* MgZn4Se3Te2 (space group R3m): DFT (PBEsol) average volume per atom 25.4 A^3/atom
* MnIr2 (space group Cmmm), uniaxially strained by +2.4% along [010]: r²SCAN+rVV10 average volume per atom 13.9 A^3/atom